Calculated properties

We ran SevenNet-l3i5+D3(BJ) (machine-learned potential) on Zr₂TiO₆ (space group P3̄m1) and found that its volume is 10.6 Å³/atom.